reaction Rh(hfac)(CO)2* → Rh(hfac)(CO)* + CO* on Rh(111) precovered with 5.7 CO per nm², 1.57 nm² cell, hfac: hexafluoroacetylacetonate by rev-vdW-DF2 → length of the breaking Rh-C bond in the transition state 2.75 Å, magnitude of the TS imaginary frequency with the slab atoms held fixed 174 cm-1, Q_ads^TS (Bader, net) -0.52 e, ZPE(TS) − ZPE(reactant state) -0.01 eV